Simulation summary

When half-Heusler yttrium platinum bismuthide is calculated with r²SCAN+rVV10, the interband ε2 (0.5 eV) is 12, the interband ε2 (0.75 eV) is 11, the interband ε2 (1 eV) is 11, the interband ε2 (1.25 eV) is 11, the interband ε2 (1.5 eV) is 11 and the interband ε2 (2 eV) is 20.

We ran r²SCAN+rVV10 on NbNiTe5 (Cmcm) and found that its mean Bader basin volume (Ni) is 12.4 Å³, its mean Bader basin volume (Nb) is 14.5 Å³ and its mean Bader basin volume (Te) is 31.9 Å³.